r2SCAN gives Yb4As2O in I4/mmm, tetragonal an As 4p orbital occupancy per atom of 3.8, an As 4p-band center vs. EF (occupied states) of -3.30 eV, an O 2p orbital occupancy per atom of 4.8 and an O 2p-band center vs. EF (occupied states) of -6.13 eV.
r2SCAN gives Sr2PdAu4Ga3 in P-4m2 a Pd 4d orbital occupancy per atom of 9.5, a Pd 4d-band center vs. EF (occupied states) of -2.29 eV, an Au 5d orbital occupancy per atom of 9.6, an Au 5d-band center vs. EF (occupied states) of -4.96 eV, a Ga 4s orbital occupancy per atom of 1.5 and a Ga 4s-band center vs. EF (occupied states) of -6.35 eV.
r2SCAN gives intermetallic Ca6Mg2Ir in Fm-3m, cubic an Ir 5d orbital occupancy per atom of 9.0 and an Ir 5d-band center vs. EF (occupied states) of -2.28 eV.
r2SCAN+rVV10 predicts that K6I3Br2Cl in C2/m, monoclinic has a K 3p orbital occupancy per atom of 6.0, a barycentre of the filled part of the K 3p band referenced to the valence band edge Ev of -12.26 eV, an I 5p orbital occupancy per atom of 5.7, a barycentre of the filled part of the I 5p band referenced to the valence band edge Ev of -0.58 eV, a Br 4p orbital occupancy per atom of 5.8 and a barycentre of the filled part of the Br 4p band referenced to the valence band edge Ev of -1.32 eV.